DFT results

Formula  Symmetry  Case  Method  Energy of cleavage [J m-2]
SnCuO2  P4mm  sheet, 2 layers  PBE+D3(BJ)  0.39
TiSnSe₄  No. 10  two-dimensional crystal, 1 layer  PBE+D3(BJ)  0.42
3R-MoSSe  No. 160  two-dimensional crystal, 1 layer  rVV10  0.48
GeSSe  No. 156  two-dimensional crystal, 2 layers  RPBE+D3  0.29